Computed values

Task: estimate the GW (G0W0 from PBE) result for rutile magnesium difluoride [P42/mnm] (-4.5% uniaxial strain along [100], other dimensions held).
Answer: theoretical E_gap 11.72 eV
As measured, unstrained MgF2 (P42/mnm) has a band gap of 12.0 eV.

Q: What does PBE give for hafnium(III) nitride (HfN) [Fm-3m] (on the lattice of TiN)?
A: The average DOS within approximately ±0.2 eV of the Fermi level is 0.252 states/eV per atom, the Fermi velocity averaged over the Fermi surface is 12.43 10⁵ m/s, the arithmetic mean of the Voigt and Reuss shear moduli is 253.1 GPa, the VRH Young's modulus is 658.8 GPa, the C11 is 1256 GPa and the C12 is 201.7 GPa.
Experimentally, unstrained HfN (cubic, Fm-3m) has a shear modulus of 202 GPa. Experimentally, unstrained HfN (fcc, Fm-3m) has a Young's modulus of 530 GPa.

Task: estimate the HSE06@PBE result for MgZnSe2 [P63mc] (+3.6% biaxial strain in the (0001) plane, other dimensions held).
Answer: theoretical Eg^dir 2.083 eV

Q: What does PBEsol give for MgAg2SiTe4 [I-4]?
A: The reciprocal of the direction-averaged inverse hole effective mass is 0.243 m_e.

Task: estimate the rSCAN result for Ti6BiSb [P-6m2].
Answer: average DOS within approximately ±0.2 eV of the Fermi level 1.411 states/eV per atom

Task: estimate the PET-OMAD-S+D3(BJ) (machine-learned potential) result for InAgPCl [P3m1] (+4.5% biaxial strain in the (10-10) plane).
Answer: mean atomic volume 26.0 A^3/atom

Q: What does PBE+U give for Cr3NiSrO8 [R-3m]?
A: The E_form is -2.10 eV per atom.

Q: What does PBEsol give for AlTa3C2 MAX phase?
A: The a-axis lattice constant is 3.076 Å, the lattice constant c is 19.14 Å, the calculated density is 12.58 g cm⁻³, the mean NN distance is 2.292 Å, the minimum first-shell coordination distance d_min of Al is 2.844 Å and the distance from Al to its farthest first-shell neighbor is 3.076 Å.
In experiments on it, a = 3.09, c = 19.15 Å (MAX phase) and the density is 12.2 g/cm³ (theoretical density from lattice parameters).